Simulation summary

Calculations on a Ga atom (with a share of the trapped electrons; neighbours O at 1.86, 1.93 and 1.93 Å; nearest metal Ga at 2.55 Å; 1.32 Å from the defect) at an O vacancy (charge 0; the missing O was bonded to 2 Ga and 1 Zn; nearest metals Ga at 1.3 Å, Ga at 1.5 Å, Zn at 3.1 Å, Ga at 3.9 Å and In at 3.9 Å) in reduced-density amorphous InGaZnO4 (ρ = 5.24 g cm⁻³) with r²SCAN ΔSCF (remark: not checked against measurements; a learned potential made the glass) yield a gallium 2p core-level binding energy minus its mean value in the film without defects of -0.41 eV.
Calculations on a Ga atom (with a share of the trapped electrons; neighbours O at 1.98, 1.98 and 2.12 Å; nearest metal Ga at 3.11 Å; 2.49 Å from the defect) at interstitial H (charge -1; as a hydroxyl; nearest metals Zn at 2.5 Å, Ga at 2.5 Å, Zn at 2.6 Å, Ga at 2.7 Å and Zn at 2.8 Å) in amorphous oxide of Ga and Zn in the atomic ratio 1:2 with HSE06 ΔSCF on r²SCAN geometries (remark: not checked against measurements; a learned potential made the glass; it may ionize in a larger cell; metals trap two of the electrons, and in HSE06 such forms are almost never as stable as charge +1; without the cell's charged background, about 0.2 eV higher per unit of positive charge) yield a gallium 2p core-level binding energy minus its mean value in the film without defects of -1.25 eV.
Calculations on a Ga atom (with a share of the trapped electrons; neighbours O at 1.87, 1.90 and 1.93 Å; nearest metal Ga at 2.71 Å; 1.58 Å from the defect) at an O vacancy (charge 0; the missing O was bonded to 2 Ga and 1 Zn; nearest metals Ga at 1.2 Å, Ga at 1.6 Å, Zn at 2.1 Å, Zn at 2.8 Å and Ga at 3.2 Å) in amorphous oxide of Ga and Zn in the atomic ratio 1:1 with r²SCAN ΔSCF (remark: not checked against measurements; a learned potential made the glass) yield a gallium 2p core-level binding energy minus its mean value in the film without defects of -0.19 eV.
With HSE06 ΔSCF on r²SCAN geometries, we obtain for a gallium-on-aluminum substitution next to a zirconium-on-aluminum substitution in w-AlN (charge +1, atom: Ga with 4 N at 1.93 to 1.97 Å, part of the defect) (remark: such values missed their lab check, which had only other elements) a Ga 2p XPS chemical shift vs. Ga on the Al site (q = 0) of 0.56 eV.